formula; space group; functional; excess enthalpy over a mechanical mixture of P2/m Na2SnZrSe4 and P2/m Na2SnZrS4 [meV/atom]
Na2SnZrSe2S2; P2/m, no. 10; AM05; 12.95